Formula  Space group  Theory  Vibrational Helmholtz free energy at 50 K [meV/atom]  Vibrational Helmholtz free energy at 100 K [meV/atom]  Vibrational Helmholtz free energy at 200 K [meV/atom]  Vibrational Helmholtz free energy at 298 K [meV/atom]  Vibrational Helmholtz free energy at 600 K [meV/atom]  Vibrational Helmholtz free energy at 1000 K [meV/atom]
rubidium hexafluorotitanate  No. 186  r2SCAN meta-GGA  44  39  20  -8  -134  -359
ScMgYSe₄  No. 74  r2SCAN+rVV10  29  25  5  -26  -164  -407
RhSbO₄  No. 109  r2SCAN meta-GGA  76  75  68  55  -21  -176
MgZn3Se4  P-43m  r2SCAN meta-GGA  30  25  4  -27  -166  -411
La₃Sb₅O₁₂  No. 217  r2SCAN meta-GGA  53  50  37  15  -91  -288
CsClO3  R3m  r2SCAN meta-GGA  64  59  39  11  -111  -326
Zr₂O₉As₂  No. 64  r2SCAN meta-GGA  74  73  64  47  -37  -203
Ti₈C₅  No. 166  r2SCAN meta-GGA  74  73  68  55  -18  -169